Calculated properties

bare p(2×2)-reconstructed Si0.5Ge0.5(100) surface with buckled dimers, one impact of a neutral 50 eV Ar atom, incident along the normal, aimed at a point 0.1 Å from the highest atom, which is Ge, on a line that passes 0.09 Å from Ge at the top and 1.84 Å from Ge 1.7 Å below the top, slab at 0 K, depths below the host's highest atom, negative above it; r2SCAN molecular dynamics (remark: one trajectory, not a mean); projectile nearest-neighbour distance after 0.8 fs 3.87 Å; projectile nearest-neighbour distance after 5 fs 3.22 Å; projectile nearest-neighbour distance after 9.2 fs 2.57 Å; projectile nearest-neighbour distance after 13.5 fs 1.93 Å; projectile nearest-neighbour distance after 18.2 fs 1.36 Å; projectile nearest-neighbour distance after 19.3 fs 1.31 Å
the reaction HCOOH* → HCO* + OH* on Rh(211) precovered with 1.7 (Cp) per nm², 1.78 nm² cell; harmonic transition-state theory on optB88-vdW//rev-vdW-DF2 (remark: the same calculation in rev-vdW-DF2 missed its lab check on clean surfaces' barriers; the search may have missed a lower arrangement of the layer); log10 of the forward rate constant in s⁻¹ at 200 °C 5.9; log10 of the forward rate constant in s⁻¹ at 300 °C 7.0; log10 of the forward rate constant in s⁻¹ at 400 °C 7.7; 300 °C reverse rate constant per site at unit coverages, log10(k/s⁻¹) 1.8
AlN(10-10), with one NH2 on each top Al and one H on each top N, band of the symmetric Si-C stretch of CH3 bonded to Si (mixed with the Al-N stretch of NH bonded to Al and Si; Si-N stretch of NH bonded to Al and Si; the lower in wavenumber of 2 such; one mode per cell) at the reacting site after the step N-H* + SiMe3(NMe2) → N-SiMe3* + HNMe2, 0.9 nm² cell; r2SCAN+rVV10 (remark: not checked against measurements; the product may have lower forms; less sure, as it couples to atoms that were held); surface-normal component of the infrared intensity per cell 3.7 km/mol
amorphous In-Ga-Zn oxide (In:Ga:Zn = 3:1:1), O atom (neighbours Zn at 2.00 Å (which has 4 O), In at 2.10 Å (6 O), In at 2.17 Å (3 O); 2.48 Å from the defect) at an O vacancy with one H 2.7 Å away (charge -1; as H on metal; the missing O was bonded to 4 In; the metals nearest to the vacant site are In at 1.9 Å, In at 2.3 Å, In at 2.6 Å, In at 2.7 Å and In at 2.8 Å); r²SCAN (remark: such values missed their lab check; a learned potential made the glass; it may ionize in a larger cell; metals trap two of the electrons, and in HSE06 such forms are almost never as stable as charge +1); NQCC C_Q for ¹⁷O 5.15 MHz; quadrupolar asymmetry parameter ηQ 0.80
Ga-Zn-O in the amorphous phase (Ga:Zn at. ratio 1:2), Ga atom (bonded to 4 O; 2.57 Å from the defect) at an O vacancy holding two H (charge +2; as one H on metal and a hydroxyl; the missing O was bonded to 1 Ga and 3 Zn; nearest metals Ga at 1.7 Å, Zn at 2.3 Å, Zn at 2.8 Å, Zn at 3.0 Å and Zn at 3.4 Å); HSE06 on r2SCAN geometries (remark: such values missed their lab check; a learned potential made the glass); ⁷¹Ga NMR quadrupolar coupling parameter C_Q 32.8 MHz
HI adsorbed on Mo(110) precovered with 2.3 (Cp) per nm², 1.75 nm² cell; rev-vdW-DF2; q_Bader(ads) -0.29 e; ΔΦ_ads 0.17 eV; highest harmonic wavenumber of the adsorbate 1116 cm^-1
N1 Zr1 in #225, uniaxial tension along [111] superimposed on a constant hydrostatic tensile stress of 2 GPa, other stress components relaxed, stress and strain relative to the hydrostatic state; r²SCAN; transverse strain ε⊥ orthogonal to [1-10] and the load under an applied tensile strain of 1% -0.3 %; transverse strain ε⊥ orthogonal to [1-10] and the load under an applied tensile strain of 2.5% -0.7 %; transverse strain ε⊥ orthogonal to [1-10] and the load under an applied tensile strain of 5% -1.3 %; transverse strain ε⊥ orthogonal to [1-10] and the load under an applied tensile strain of 7.5% -1.9 %; transverse strain ε⊥ orthogonal to [1-10] and the load under an applied tensile strain of 10% -2.3 %; transverse strain ε⊥ orthogonal to [1-10] and the load under an applied tensile strain of 12.5% -2.8 %
fluorinated α-Al2O3(0001), with 10.2 F per nm², reaction Al(SCH3)2* + F* + CH3SH(g) → Al(SCH3)3* + HF(g) at a top Al atom (originally bonded to 3 F and 3 O), in a rebuilt form of the surface, 1.37 nm² cell; HSE06-D3(BJ)//r2SCAN+rVV10 (remark: not checked against measurements; a state may be metastable; the surface has many rebuilt forms, and lower ones may exist); reaction energy of the ligand's uptake 0.40 eV
amorphous indium gallium zinc oxide with an atomic ratio of In:Ga:Zn = 10:1:1, O atom (bonded to 2 In and 1 Zn; 3.39 Å from the defect) at an O vacancy (charge 0; the missing O was bonded to 3 In and 1 Ga; nearest metals Ga at 1.5 Å, In at 2.2 Å, In at 2.2 Å, In at 2.8 Å and In at 3.6 Å); HSE06 on r2SCAN geometries (remark: such values missed their lab check; a learned potential made the glass; the structure isn't a minimum in HSE06; includes a lasting rearrangement of the glass); NQCC C_Q for ¹⁷O 3.94 MHz
Ir(C2H4)2Cp adsorbed on Ir(211); RPBE//rev-vdW-DF2 (remark: the same calculation in rev-vdW-DF2 missed its lab check on binding energies; an adsorbate's ring lies on the surface, and has nearly left its metal; some starts fell apart, so it may be short-lived); ΔG_ads (harmonic approximation, 200 °C, 10 Pa) -1.02 eV; ΔG_ads (harmonic approximation, 300 °C, 10 Pa) -0.72 eV; ΔG_ads (harmonic approximation, 400 °C, 10 Pa) -0.42 eV
amorphous indium gallium zinc oxide with an atomic ratio of In:Ga:Zn = 2:1:2, Zn atom (bonded to 4 O at 1.96 to 2.12 Å), non-defective cell, melt-quench realization 7; LAK on r2SCAN geometries (remark: such values missed their lab check; a learned potential made the glass); ⁶⁷Zn NMR quadrupolar coupling parameter C_Q -19.1 MHz
H-terminated Si(100)-(2×1) with one H per dimer atom, reaction Si-H* + Ta(NtBu)(NEt2)3 → Si-Ta(NtBu)(NEt2)2* + HNEt2 (ligand exchange on a hydrogen-ended surface), 1.18 nm² supercell; transition-state theory on rev-vdW-DF2//r2SCAN+rVV10 (remark: not checked against measurements; crowded by its periodic images; the products lie above the transition state); common logarithm of the rate coefficient in s⁻¹ for reaction from the adsorbed state at T = 100 °C 3.2; common logarithm of the rate coefficient in s⁻¹ for reaction from the adsorbed state at T = 200 °C 5.3; common logarithm of the rate coefficient in s⁻¹ for reaction from the adsorbed state at T = 300 °C 6.6; common logarithm of the rate coefficient in s⁻¹ for reaction from the adsorbed state at T = 400 °C 7.6
ordered In0.5Al0.5P in #115, Si interstitial; HSE06; Si–P nearest-neighbour bond length for charge +3 2.30 Å; Si–P nearest-neighbour bond length for charge +2 2.35 Å; Si–P nearest-neighbour bond length for charge 0 2.26 Å; Si–P nearest-neighbour bond length for charge -1 2.25 Å; Si–P nearest-neighbour bond length for charge -2 2.26 Å
ZrO2, polar orthorhombic phase (Pca21), (101) film, ε_biax = +1%, homogeneous ferroelectric switching, oxygen-crossing path, Pbcm intermediate structure; r2SCAN+rVV10 (remark: this method missed its lab check; real films switch at far lower fields); intrinsic Ec from the steepest slope of the path (forward) 15.0 MV/cm; intrinsic coercive field for backward switching, from the steepest slope of the energy path 15.0 MV/cm
Si1 Ta2 in #140, substrate-free layer, 1.76 nm thick, parallel to the (101) plane, 27 atomic planes, both surfaces ending in Ta 0.34 Å above the adjacent Si plane as cut; r²SCAN; relaxed interlayer spacing d_1,2 (layers numbered from the top, negative as they have exchanged places) -0.086 Å; optimized spacing between layers 2 and 3, counted from the top surface 0.609 Å; optimized spacing between layers 3 and 4, counted from the top surface 1.141 Å
Cl on O's site in amorphous In-Ga-Zn oxide (In:Ga:Zn = 1:4:1), at an O site originally bonded to Ga at 1.83 Å, Ga at 1.87 Å, In at 2.25 Å; r²SCAN (remark: a learned potential made the glass; not checked against measurements; one site in one model); Fermi level, counted upwards from the conduction band minimum, at which the ion takes two electrons and parts into a neutral O vacancy and a distant ion (charge +1) 0.35 eV
LaCl3(10-10), reaction La* + 3 Cl* + 2 H2O(g) → La vacancy + LaCl(OH)2(g) + 2 HCl(g) at a top La atom (originally bonded to 8 Cl), 1.96 nm² cell; RPBE//r2SCAN+rVV10 (remark: r2SCAN+rVV10 missed its lab check on which materials etch); overall reaction energy per atom removed 3.34 eV
m-HfO2, pair made of La at the Hf position and W at the Hf position, charge -1, spin 1, about C1 symmetry, nucleus: Hf with 7 O at 2.04 to 2.24 Å, 3.49 Å from the atom with the most spin; PBEsol on HSE06 geometries; Voronoi spin population of the atom 0.006 electrons
Pt(111)/Pca2_1-Hf0.5Zr0.5O2(111)/Pt(111) junction in short circuit, 6 cation planes thick, ordered alloy, fcc Pt strained to fit the film, abrupt single-domain model, polarization counted from cubic fluorite, with Al in place of all the outermost cations and 1/2 O removed for each outermost cation at its top interface; RPBE on r2SCAN+rVV10 geometries (remark: not checked against measurements; an electrode reconstructed; an energy is sensitive to the k-mesh); energy per unit area for upward polarization relative to downward 0.07 J/m^2
Zn-Zr co-doped wurtzite AlN with 16.7% Zn and 16.7% Zr on the cation sites, (0001) film, εxx = εyy = +1%, single SQS cell (Al32Zn8Zr8N48), lowest unconstrained switching pathway found, 48 f.u. switched; HSE06 on r2SCAN+rVV10 geometries; calculated VBM–CBM gap (at the transition state) 2.74 eV
a-SiO2 (low density) containing one interstitial Mo atom, q = +1, midgap Fermi level, mean over the most stable site in each supercell; DD-PBE0 on r2SCAN geometries (remark: not checked against measurements; the glass is a bond-switching model); solution energy with a gas-phase Mo atom as reference -1.97 eV
otherwise H-covered 4H-SiC(11-20), reaction SiCl2(g) + CH3* → CH2(SiHCl2)* (insertion in a surface bond) at a surface Si atom, a neighbouring C bears H, 1.07 nm² cell; HSE06-D3(BJ)//r2SCAN+rVV10 with a CCSD(T) cluster correction (remark: not checked against measurements); adsorption energy E_ads of the reactant (negative = exothermic) -0.66 eV; relative energy of the product (non-interacting reactants taken as zero) -1.92 eV
amorphous Ga2O3, O atom (bonded to 3 Ga; to 4 Ga without the defect; 3.42 Å from the defect) at interstitial H (charge +1; as a hydroxyl; nearest metals Ga at 2.5 Å, Ga at 2.5 Å, Ga at 2.7 Å, Ga at 2.9 Å and Ga at 3.1 Å); HSE06 on r2SCAN geometries (remark: such values missed their lab check; a learned potential made the glass); NQCC C_Q for ¹⁷O 5.68 MHz
GaN(0001), with OH on three in four of the top Ga atoms and H2O on the rest, Cl atom (in Cl5Si2; bonded to Si; one of 5 alike) of the adsorbed product of the step O-H* + Si2Cl6 → O-Si(SiCl3)Cl2* + HCl (SiCl3 = trichlorosilyl), coverage 0.95 per nm²; PBEsol ΔSCF on r2SCAN+rVV10 geometries (remark: not checked against measurements; the slab has an unscreened polarization field; the surface is metastable, as it has a lower form; the product may have lower forms); Cl 2p3/2 binding energy minus that of Cl bonded to Si in gaseous Si2Cl6 -1.78 eV
amorphous indium gallium zinc oxide with an atomic ratio of In:Ga:Zn = 3:1:2, O atom (bonded to 1 In and 2 Ga; 2.60 Å from the defect) at interstitial H (charge -1; as a hydroxyl; nearest metals Ga at 2.4 Å, Ga at 2.5 Å, In at 2.6 Å, In at 2.7 Å and Zn at 3.2 Å); LAK on r2SCAN geometries (remark: such values missed their lab check; a learned potential made the glass; it may ionize in a larger cell; metals trap two of the electrons, and in HSE06 such forms are almost never as stable as charge +1); NQCC C_Q for ¹⁷O 5.39 MHz
free sheet of graphene, one impact of a neutral 25 eV Xe atom, incident along the normal, on a line that passes 1.10 Å from C at the top and 1.11 Å from C at the top, slab at 0 K, at the moment of the greatest force on the projectile; r2SCAN molecular dynamics (remark: one trajectory, not a mean); total force on the impinging particle 18.8 eV/Å; projectile–nearest C distance 2.28 Å; height of the topmost host atom minus that of the projectile -1.44 Å
Ni interstitial in a-AlN, charge state 0, averaged over the lowest-energy site in each cell; r2SCAN+rVV10 on r2SCAN geometries (remark: not checked against measurements; a learned potential made the glass); heat of solution relative to bulk Ni 1.01 eV; solution energy with a gas-phase Ni atom as reference -3.83 eV
a-SnO2, reaction Sn-O + H2 → Sn-H + H-O of one molecule with one Sn-O bond, for one 2.05 Å Sn–O bond chosen for its low-energy transition state, attacked Sn coordinated by 5 O, leaving O by 3 Sn, Sn–O–Sn angles 102° and 131° to that bond; PBE0-D3(BJ) on r2SCAN+rVV10 geometries (remark: a learned potential made the glass); calculated band gap at Γ of the host cell before the molecule is added 3.08 eV; calculated band gap Eg of the simulation cell (Γ point, pre-reactive complex) 3.27 eV
Se1 Zn1, Se vacancy defect, charge 0, atom: Zn with 3 Se at 2.38 Å, 3.0 Å from the defect; r²SCAN (remark: the vacancy's electrons may be shared out unevenly); Zn Bader charge q (ground state) 0.76 e; Δq_Bader(Zn) relative to the pristine bulk -0.04 e
amorphous InGaZnO4, Ga atom (bonded to 4 O; 3.79 Å from the defect) at an O vacancy with one H 3.5 Å away (charge -1; as H on metal; the missing O was bonded to 3 In and 1 Zn; the metals nearest to the vacant site are Zn at 1.5 Å, Zn at 1.7 Å, Zn at 1.8 Å, Zn at 2.4 Å and Zn at 3.2 Å); HSE06 on r2SCAN geometries (remark: such values missed their lab check; a learned potential made the glass; metals trap two of the electrons, and in HSE06 such forms are almost never as stable as charge +1; includes a lasting rearrangement of the glass); ⁷¹Ga NMR quadrupolar coupling parameter C_Q 11.2 MHz
α-cristobalite SiO2(101) surface with 4.9 OCH3 groups per nm², Cl atom (in CH3AlCl; bonded to Al) of reacted AlMe2Cl (split into CH3AlCl (on O) and C2H6 (with CH3 from the slab, with no bond to the surface)), adsorption density 0.61 nm⁻²; r2SCAN+rVV10 (remark: other products may be lower); Cl–Al bond length 2.15 Å; vertical position with respect to the top non-H surface atom prior to adsorption 0.9 Å
near-interfacial V_O defect with one H atom added, a-HfO2 on a-SiO2, depth in a-SiO2 = 5.5 Å, relative to interface 1; r²SCAN (remark: one site in one model; the passivant doesn't stay bonded at the defect; its depth differs with its charge; the same calculation in HSE06 missed its lab check); (+1/-1) charge transition level above the a-HfO2 VBM 2.90 eV